Calculated properties

compound	symmetry	system	method	thermopower S with 1e+18 carriers/cm³ at 600 K [μV K⁻¹]	thermopower S with 1e+19 carriers/cm³ at 600 K [μV K⁻¹]	thermopower S with 1e+20 carriers/cm³ at 600 K [μV K⁻¹]	thermopower S with 1e+21 carriers/cm³ at 600 K [μV K⁻¹]
trigonal MgZn₄Te₅	P3m1, No. 156	holes	r2SCAN + SOC	510	321	169	55